First-principles data

Crystal; Space group; Functional; Crystallographic density Dx [g/cm³]; Decomposition energy (negative if stable) [meV per atom]; Energy of cohesion [eV atom⁻¹]; Total DOS at the Fermi energy [per eV per atom]
MgCdSi; Pm; r²SCAN; 4.36; 73; 2.51; 0.23